DFT results

Q: What does DFT (r2SCAN) give for the (11-20) face of ordered Mg0.25Hg0.75Te [R3m, #160] (film thickness 4.6 Å)?
A: The specific surface energy is 0.17 J/m^2.